{"compound": "tetragonal calcium disilicide", "measured": "CaSi2 (R-3m): formation enthalpy -151.04 kJ/mol", "method": "optB86b-vdW", "remark": "doubtful: it includes the strain energy of another functional's geometry", "formation energy from the elements [eV/atom]": -0.41}
{"compound": "zinc germanium phosphide", "space_group": "R3m, #160", "measured": "ZnGeP2 (chalcopyrite, I-42d): band gap 2.2 eV (298 K)", "method": "r²SCAN+D3(BJ)", "calculated energy band gap [eV]": 0.00}
{"compound": "Ba2Mg2BiSbH2", "space_group": "P21/m, #11", "system": "2/2 superlattice", "method": "DFT (r2SCAN)", "V/N [Å^3/atom]": 26.2}
{"compound": "cubic perovskite CaNbO3", "space_group": "Pm-3m, #221", "method": "MACE-MPA-0 (machine-learned potential)", "formation energy from the elements [eV/atom]": -2.80}
{"compound": "ordered Ba0.5Sr0.5AuAs", "space_group": "P-3m1, #164", "system": "1/1 superlattice", "method": "DFT (PBEsol)", "reflectance at 589 nm [%]": 49.54, "real refractive index (589 nm)": 3.937, "absorption index k at 589 nm": 2.614, "real refractive index (193 nm)": 1.551, "absorption index k at 193 nm": 1.670}
{"compound": "Sr3MgSe2S2", "space_group": "P4mm", "system": "4 + 4 superlattice", "method": "hybrid DFT (HSE06)", "calculated energy band gap [eV]": 2.92}
{"compound": "Y2Co3RuSi4", "space_group": "P-4m2, #115", "method": "hybrid DFT (HSE06)", "remark": "doubtful: it includes the strain energy of another functional's geometry", "formation energy from the elements [eV/atom]": -0.78}
{"compound": "MgYCuP2", "space_group": "P3m1, #156", "method": "WC", "remark": "doubtful: it includes the strain energy of another functional's geometry", "formation energy from the elements [eV/atom]": -0.95}
{"compound": "Ag3Pt", "space_group": "Pm-3m", "method": "vdW-DF-cx", "remark": "doubtful", "average DOS within approximately ±0.4 eV of the Fermi level [states/eV per atom]": 0.289}
{"compound": "RuWCo2", "space_group": "P2/m, #10", "system": "4/4 superlattice", "method": "DFT (PBEsol)", "D_calc [g/cm3]": 13.69, "average nearest-neighbour interatomic distance [angstrom]": 2.517, "lattice parameter a [angstrom]": 4.490, "lattice parameter b [angstrom]": 2.619, "lattice parameter c [angstrom]": 16.62, "lattice angle β of the conventional cell [°]": 90.18}
{"compound": "Fe2CoPt2Ni", "space_group": "P4mm, #99", "method": "hybrid DFT (HSE06)", "magnetization M [Bohr magnetons per atom]": 1.66}
{"compound": "Ni3Li", "space_group": "Pm-3m, #221", "method": "DFT (LDA)", "remark": "doubtful: it includes the strain energy of another functional's geometry", "formation energy from the elements [eV/atom]": 0.06}
{"compound": "TaFeNi2", "space_group": "P4/mmm, #123", "method": "DFT (PBEsol)", "magnetization M [Bohr magnetons per atom]": 0.20}
{"compound": "ordered Ta0.5Nb0.5B2", "space_group": "P6/mmm, #191", "system": "1/1 superlattice", "method": "BEEF-vdW", "formation energy from the elements [eV/atom]": -0.70}
{"compound": "HfMn2Co2Zn", "space_group": "Imm2, #44", "system": "1/1 superlattice", "method": "DFT (LDA)", "remark": "not the ground state; doubtful: it includes the strain energy of another functional's geometry", "formation energy from the elements [eV/atom]": -0.19}
{"compound": "Pt2AgIn", "space_group": "P4/mmm, #123", "method": "DFT (PBEsol)", "V/N [Å^3/atom]": 16.4}